## α-Al2O3 in R-3c, Cl on O's site next to Hf on Al's site, in its lowest form at each charge
r2SCAN results
remark: the supercell may bias an open shell's anisotropy; not checked against measurements
P_min (q = +1, EF at VBM), lowest principal value of the elastic dipole tensor Pij (P > 0 for expansion): 27.4 eV
intermediate principal component of the defect elastic dipole in charge state +1, Fermi energy at the valence-band maximum, positive for a defect that expands the host: 36.3 eV
most positive principal value of the elastic dipole tensor for charge state +1, Fermi level pinned at the VBM (positive for an expansive defect): 41.9 eV

## splitting of surface-bound SiH3CH3 into adsorbed SiH2CH3 and one hydrogen adatom on the silicon-terminated (110) face of Mo3Si precovered with 8.9 chlorine atoms per square nanometer, 1.35 nm² cell
r²SCAN+rVV10//rev-vdW-DF2 results
remark: not checked against measurements; the layer rearranges into a higher form than its reference, and a lower one may exist
ΔE_rxn (species adsorbed separately): 0.43 eV

## α-Ga2O3, Si interstitial, charge +4
PBEsol results
on-site force constant of Si along the softest direction: 26.1 eV/Å²
intermediate principal value of the onsite force-constant tensor Φii of the silicon atom: 26.1 eV/Å²
on-site force constant of Si along the stiffest direction: 37.5 eV/Å²

## C-type Y2O3, defect pair of a substitutional Al impurity at the Y site and a substitutional Ca impurity at the Y site, charge 0, spin 1/2, on the Y site with 6 O at a mean 2.28 Å and the Y site with 6 O at a mean 2.28 Å, about C1 symmetry, nucleus: Y with 6 O at 2.24 to 2.35 Å, 5.0 Å from the atom with the most spin
HSE06 results
remark: a lower, rearranged state exists; the isotropic part lacks core polarization
smallest-magnitude principal value of the ⁸⁹Y hyperfine tensor: -0.10 MHz
⁸⁹Y hyperfine A-tensor eigenvalue of second-largest magnitude: -0.11 MHz
⁸⁹Y HFC principal value (largest in magnitude): -1.34 MHz

## tetragonal rutile SnO2, O self-interstitial, net spin 1 μB at charge +1 and 0 μB at charge 0
DD-r²SCAN results
remark: the carrier changes its orbital on the way; from an extrapolated curve; such barriers missed their lab check, and real ones can be far lower
classical hole capture barrier at charge 0 from the configuration coordinate diagram: 0.00 eV

## diamond (C), defect pair of a substitutional Mg atom and a substitutional Sn atom, charge +2, spin 1, about C3v symmetry, nucleus: Mg with 9 C at 1.82 to 2.05 Å and 1 Sn at 2.25 Å, part of the defect, 3.73 Å from the atom with the most spin
PBEsol on HSE06 geometries results
remark: probably depends on the cell's size; the isotropic part lacks core polarization
A_iso(²⁵Mg): 0.68 MHz
b(²⁵Mg) = (A∥ − a)/2: 0.49 MHz

## COOH adsorbate on Ir(111) precovered with ethylcyclopentadienyl at an areal density of 1.2 nm⁻², 1.61 nm² cell
rev-vdW-DF2 results
net adsorbate charge (Bader partitioning of the electron density): -0.33 e
work-function difference between the surface with and without the adsorbate: 0.05 eV
highest-frequency harmonic mode of the adsorbate: 3534 1/cm

## non-crystalline GeS2, one Kr atom, at one cell's bottleneck, in a ring of 12 Ge and 12 S atoms, centred 2.74 Å from the nearest atom of the undisturbed glass, closest contact Kr to S 3.21 Å, at the transition state
r²SCAN+rVV10 results
remark: a learned potential made the glass
q_Bader(Kr): -0.01 e
maximum displacement d_max of any glass atom: 0.55 Å
energy cost of deforming the glass: 0.28 eV